First-principles data

Nb4Ni3Pt (Fmm2); PBEsol (remark: doubtful: the cell and its end members may not have kept one structure); mixing energy relative to NbPt and NbNi in the Pmma structure 21.35 meV atom⁻¹